Calculated properties

We ran RPBE//r²SCAN+rVV10 on Si(100)-(2×1):H (one H on each dimer atom) with 6.8 H per nm² replaced by I (1.18 nm² cell) (remark: r2SCAN+rVV10 missed its lab check on level shifts) and found that its change in vacuum level on surface modification, aligned to the potential in the slab interior is 0.39 eV.

We ran HSE06//r²SCAN+rVV10 on amorphous HfO2 with 6.7 OH per nm², after replacing 1.7 OH per nm² by F (1.20 nm² cell) (remark: one patch of a glass that a learned potential made) and found that its change in vacuum level on surface modification, aligned to the potential in the slab interior is 0.48 eV.

We ran r²SCAN+rVV10 on an initially uncovered monoclinic-phase ZrO2 (-111) facet following adsorption of 1.5 HF per square nanometre (1.33 nm² cell) and found that its change in vacuum level on surface modification, aligned to the potential in the slab interior is -0.23 eV.

We ran rev-vdW-DF2//r²SCAN+rVV10 on Si0.5Ge0.5(100)-(2×1), with one H on each dimer atom, after adsorbing 2.4 HCl per nm² (1.23 nm² cell) (remark: a rebuilt layer, which a real surface needn't reach; one random arrangement of the alloy; r2SCAN+rVV10 missed its lab check on level shifts) and found that its change in vacuum level on surface modification, aligned to the potential in the slab interior is 0.31 eV.

When GaN(0001) with 75% of the surface Ga atoms terminated by OH and 25% by H2O, after adsorption of 3.8 HCl/nm² (1.05 nm² cell) is calculated with r²SCAN+rVV10 (remark: a rebuilt layer, which a real surface needn't reach; the polar slab has an unscreened field; the starting surface has a lower form), the change in vacuum level on surface modification, aligned to the potential in the slab interior is 1.57 eV.

When the clean GaAs(110) surface after uptake of 11.8 Cl atoms/nm² (1.35 nm² cell) is calculated with HSE06//r²SCAN+rVV10 (remark: a rebuilt layer, which a real surface needn't reach; r2SCAN+rVV10 missed its lab check on level shifts), the change in vacuum level on surface modification, aligned to the potential in the slab interior is 1.37 eV.

We ran r²SCAN+rVV10 on the clean InP(110) surface after uptake of 8.2 F atoms/nm² (1.47 nm² cell) (remark: a rebuilt layer, which a real surface needn't reach; this method missed its lab check on level shifts) and found that its change in vacuum level on surface modification, aligned to the potential in the slab interior is 1.11 eV.

We ran RPBE//r²SCAN+rVV10 on hydroxylated anatase TiO2(001), with 4.7 terminal OH per nm², after replacing 4.7 OH per nm² by F (1.28 nm² cell) and found that its change in vacuum level on surface modification, aligned to the potential in the slab interior is 0.91 eV.

We ran RPBE//r²SCAN+rVV10 on α-quartz SiO2(0001) with 9.7 geminal silanols per nm², after replacing 0.7 OH per nm² by F (1.44 nm² cell) and found that its change in vacuum level on surface modification, aligned to the potential in the slab interior is 0.01 eV.

When hydroxylated cubic bixbyite In2O3(111) (initial bridging OH density 3.4 nm⁻²) at an adsorbed HCl coverage of 2.3 nm⁻² (1.78 nm² cell) is calculated with r²SCAN+rVV10 (remark: a rebuilt layer, which a real surface needn't reach), the change in vacuum level on surface modification, aligned to the potential in the slab interior is 1.06 eV.

We ran HSE06//r²SCAN+rVV10 on a reconstruction of the clean β-phase Ga2O3 (010) face, after HBr adsorption (10.2 molecules nm⁻²) (1.37 nm² cell) (remark: a rebuilt layer, which a real surface needn't reach) and found that its change in vacuum level on surface modification, aligned to the potential in the slab interior is 0.24 eV.

When a rearranged configuration of the OH-covered amorphous Al2O3 surface after exchange of 1.8 OH groups per nm² for F (1.11 nm² cell) is calculated with HSE06//r²SCAN+rVV10 (remark: one patch of a glass that a learned potential made), the change in vacuum level on surface modification, aligned to the potential in the slab interior is 0.52 eV.

We ran RPBE//r²SCAN+rVV10 on AlN(10-10), with one OH on each top Al and one H on each top N, after adsorbing 4.3 HCl per nm² (0.93 nm² cell) (remark: a rebuilt layer, which a real surface needn't reach; the starting surface has a lower form) and found that its change in vacuum level on surface modification, aligned to the potential in the slab interior is 1.66 eV.

We ran HSE06//r²SCAN+rVV10 on β-Si3N4(0001) with 6.0 NH2 and 6.0 NH per nm², after adsorbing 0.7 HCl per nm² (1.50 nm² cell) and found that its change in vacuum level on surface modification, aligned to the potential in the slab interior is 0.85 eV.

When fluorinated rutile SnO2(110), with 4.7 terminal F and 4.7 bridging F per nm², after replacing 1.6 O per nm² by 2 F each (1.29 nm² cell) is calculated with r²SCAN+rVV10 (remark: a rebuilt layer, which a real surface needn't reach; sensitive to the slab's thickness), the change in vacuum level on surface modification, aligned to the potential in the slab interior is -0.40 eV.

We ran rev-vdW-DF2//r²SCAN+rVV10 on fluorine-modified α-MoO3(010) (0.8 O/nm² of the bare surface replaced, each by 2 F) (1.29 nm² cell) (remark: the slab may be too thin) and found that its change in vacuum level on surface modification, aligned to the potential in the slab interior is -0.05 eV.